DFT results

r2SCAN meta-GGA gives an O atom (bonded to 3 In and 1 Zn; to 3 In and 1 Ga without the defect; 2.46 Å from the defect) at interstitial H (charge -1; as H on metal; nearest metals Ga at 1.5 Å, In at 2.3 Å, In at 2.9 Å, In at 3.1 Å and In at 3.3 Å) in amorphous oxide with a metal composition of In:Ga:Zn = 2:1:1 (remark: not checked against measurements; a learned potential made the glass; usually not the lowest form at this charge; includes a lasting rearrangement of the glass; without the cell's charged background, about 0.2 eV higher per unit of positive charge; with the core hole its sign may differ) an O 1s binding energy shift in the initial-state approximation, relative to the O mean in the pristine film of 0.23 eV and an initial-state O 1s core-level shift (CLS) from the same atom's binding energy in the pristine structure of 0.03 eV.

transition-state theory on ωB97M-V//r2SCAN+rVV10 predicts that the reaction [C6H6N]* + Ru(tmm)(CO)3 → [C6H6N]Ru(tmm)(CO)2* + CO (Ru(tmm)(CO)3 = tricarbonyl(trimethylenemethane)ruthenium) at a full inhibitor layer of aniline (bound by aniline + OH* → C6H6N* + H2O; 4.5 per nm²) on amorphous Al₂O₃ film surface with an areal OH density of 7.2/nm² (surface cell area 1.11 nm², p = 10 Pa) (remark: not checked against measurements; from a constrained structure, not a true saddle; one patch of a glass that a learned potential made; the slab has a lower form; with estimated vibrations) has a log10 of the first-order rate constant for reaction of the adsorbed species, in s⁻¹, at 250 °C of -56.0.

ωB97M-V//ωB97X-D3(BJ) gives the gas-phase dissociation HONO⁻ → NO2 + H⁻ (parent molecule: nitrous acid) (remark: not checked against measurements) a fragmentation energy at 0 K of 2.92 eV.

RPBE//rev-vdW-DF2 gives Mo((CH3)3CN)2(N(CH3)2)2 adsorbed on Mo(110) precovered with 2.3 (CH3)3CN per nm² (1.75 nm² cell) (remark: the same calculation in rev-vdW-DF2 missed its lab check on clean surfaces) a surface binding energy of the adsorbate, Eb (negative if bound) of 4.09 eV and a change in adsorbate binding energy from the clean surface (positive = weakened, negative = strengthened) of 4.53 eV.

r2SCAN meta-GGA predicts that an O atom (bonded to 2 In and 1 Ga; 2.71 Å from the defect) at an O vacancy holding two H (charge +2; as one H on metal and a hydroxyl; the missing O was bonded to 2 In and 1 Ga; nearest metals Ga at 1.7 Å, In at 2.0 Å, In at 2.4 Å, Ga at 3.3 Å and Zn at 3.8 Å) in amorphous InGaZnO₄ with a low mass density of 4.75 g cm⁻³ (remark: not checked against measurements; a learned potential made the glass; without the cell's charged background, about 0.2 eV higher per unit of positive charge; with the core hole its sign may differ) has an O 1s binding energy shift in the initial-state approximation, relative to the O mean in the pristine film of 0.26 eV and an initial-state O 1s core-level shift (CLS) from the same atom's binding energy in the pristine structure of 0.42 eV.

PBEsol on HSE06 geometries gives interstitial H (charge +1; 0.8 Å into the amorphous SiO2 from the interface at the C face (000-1) of 4H-SiC; nearest its centre are H at 0.0 Å, O at 1.0 Å and O at 1.5 Å) in a stack of nitrided SiO₂/4H-SiC (polar faces) (remark: atoms' shifts narrowly missed their lab check; one small model of the interface) a defect-induced Si 2p core-level binding energy shift (initial-state approximation, single atom at 2.6 Å from the defect centre, higher-valued of 2 groups there) of 0.88 eV, a defect-induced O 1s core-level binding-energy shift without final-state effects, for an individual atom 2.6 Å from the defect centre of 1.11 eV, a defect-induced C 1s core-level binding-energy shift without final-state effects, for an individual atom 2.9 Å from the defect centre of 0.58 eV, a defect-induced ΔEB(O 1s) (initial state, one atom 3.0 Å from the defect center, lower of 2 distinct values there) of 0.62 eV, a defect-induced O 1s core-level binding energy shift (initial-state approximation, single atom at 3.0 Å from the defect centre, higher-valued of 2 groups there) of 0.86 eV and a defect-induced Si 2p core-level binding-energy shift without final-state effects, for an individual atom 3.0 Å from the defect centre of 0.52 eV.

B2GP-PLYP-D3(BJ)//ωB97X-D3(BJ) predicts that gaseous tBu (name: tert-butyl radical) (remark: not checked against measurements) has an IE_v of 7.11 eV.

HSE06 ΔSCF on r2SCAN+rVV10 geometries predicts that a C atom (in C8H18MoN2; bonded to N and 3 C; C-N 1.45 Å, C-C 1.53 Å) of the adsorbed product of the step O-H* + O-Mo(NtBu)2(NMe2)* → (O)2Mo(NtBu)2* + HNMe2 (earlier: Mo(NtBu)2(NMe2)2 binds at O-H and loses NMe2 as HNMe2) on am-SiO₂ with a surface OH concentration of 4.1 per nm² (surface coverage 0.69 nm⁻²) (remark: not checked against measurements; one small patch, and a learned potential made the glass; the surface is metastable, as it has a lower form; the product may have lower forms) has a core-level C 1s binding-energy shift (relative to C bonded to N and 3 C in gaseous Mo(NtBu)2(NMe2)2) of 0.20 eV.